When a Ga atom (neighbours O at 1.84, 1.87 and 1.89 Å; H at 1.52 Å; nearest metal Zn at 2.97 Å; 1.52 Å from the defect) at an O vacancy holding one H (charge -1; as H on metal; the missing O was bonded to 1 In, 1 Ga and 2 Zn; nearest metals Ga at 1.2 Å, Ga at 1.7 Å, Ga at 2.8 Å, Zn at 3.0 Å and In at 3.3 Å) in a-InGaZnO<sub>4</sub> (cooling rate 3 K/ps) is calculated with r2SCAN meta-GGA (remark: such values missed their lab check; a learned potential made the glass; it may ionize in a larger cell; metals trap two of the electrons, and in HSE06 such forms are almost never as stable as charge +1), the ⁷¹Ga C_Q is -28.2 MHz and the quadrupole asymmetry parameter η is 0.85.